Formula, Space group, Case, Theory, Remark, Result
ClF3Si, "Cmc2_1, #36", at 4 GPa, r2SCAN+D3(BJ), -, volume 14 Å³ per atom
C3Si4Sn3, "R3m, #160", -, WC, doubtful, density of states within about 0.2 eV of the Fermi level 0.179 states/eV per atom
Au2MoO4, "Fd-3m, #227", -, HSE06 hybrid DFT, -, calculated smallest direct gap 1.976 eV; hole mass (harmonic mean over directions) 2.459 m_e
C4TaZr3, "Pm-3m, #221", -, r2SCAN meta-GGA, -, volume 13 Å³ per atom